Ga6SnZn3 (Cmc2_1, orthorhombic)
functional: r2SCAN
number of electrons in occupied 3d states per Zn atom: 9.9
centre of gravity of the occupied Zn 3d states with respect to the Fermi energy: -7.82 eV
number of electrons in occupied 4s states per Ga atom: 1.3
centre of gravity of the occupied Ga 4s states with respect to the Fermi energy: -6.00 eV
number of electrons in occupied 4p states per Ga atom: 2.2
centre of gravity of the occupied Ga 4p states with respect to the Fermi energy: -3.88 eV